DFT results

[r2SCAN] WMoO6 (P4mm): calculated density = 5.55 g/cm^3, energy above the convex hull of competing phases = 22 meV atom⁻¹, cohesive energy Ec = 6.00 eV/atom
[r²SCAN+rVV10] RhCuRb2Cl6 (Fm-3m): calculated density = 4.03 g/cm^3, energy above the convex hull of competing phases = 4 meV atom⁻¹, cohesive energy Ec = 3.41 eV/atom
[r²SCAN+U+rVV10] TiOBr (Pmmn): calculated density = 4.22 g/cm^3, energy above the convex hull of competing phases = -42 meV atom⁻¹ [experimental value: density = 4.22 g/cm³ (293 K, pycnometry)]
[PBEsol] Nb2Ni9Zn (P-3m1): calculated density = 9.32 g/cm^3, electronic DOS g(EF) = 0.19 per eV per atom
[r2SCAN] Rb3YF6 (P21/c): calculated density = 3.66 g/cm^3, energy above the convex hull of competing phases = 9 meV atom⁻¹, cohesive energy Ec = 4.73 eV/atom
[r2SCAN] NbF4 (I4/mmm): calculated density = 4.12 g/cm^3, energy above the convex hull of competing phases = 21 meV atom⁻¹, cohesive energy Ec = 5.22 eV/atom [experimental value: density = 4.01 g/cm³ (tetragonal, 298 K)]
[r²SCAN+rVV10] FeRbSBr2 (Immm): calculated density = 3.59 g/cm^3, energy above the convex hull of competing phases = 49 meV atom⁻¹, cohesive energy Ec = 3.50 eV/atom
[r²SCAN+D3] H2O2Cl4 (P2_1): calculated density = 2.06 g/cm^3
[r2SCAN] MnTiH4 (P4/mmm): calculated density = 4.30 g/cm^3, energy above the convex hull of competing phases = 11 meV atom⁻¹, cohesive energy Ec = 3.16 eV/atom, electronic DOS g(EF) = 0.23 per eV per atom
[r²SCAN+rVV10] Hg2B2O5 (C2/c): calculated density = 6.59 g/cm^3, cohesive energy Ec = 4.74 eV/atom
[r²SCAN+rVV10] Bi4O5Se (C2/m): calculated density = 9.38 g/cm^3, energy above the convex hull of competing phases = 56 meV atom⁻¹, cohesive energy Ec = 3.89 eV/atom
[r2SCAN] LiTcO4 (P2/c): calculated density = 4.25 g/cm^3, cohesive energy Ec = 4.90 eV/atom
[PBE] B2 PdCu (Pm-3m): calculated density = 10.30 g/cm^3, energy above the convex hull of competing phases = -24 meV atom⁻¹, cohesive energy Ec = 3.73 eV/atom, electronic DOS g(EF) = 0.69 per eV per atom
[r2SCAN] SnNiLa (C2/m): calculated density = 7.49 g/cm^3, energy above the convex hull of competing phases = 12 meV atom⁻¹, cohesive energy Ec = 4.58 eV/atom, electronic DOS g(EF) = 0.71 per eV per atom
[r2SCAN] WReB4 (Pmma): calculated density = 12.32 g/cm^3, cohesive energy Ec = 7.12 eV/atom, electronic DOS g(EF) = 0.25 per eV per atom
[r2SCAN] BiAu5K4 (Cm), spin-unpolarized: calculated density = 7.72 g/cm^3, cohesive energy Ec = 2.65 eV/atom, electronic DOS g(EF) = 0.20 per eV per atom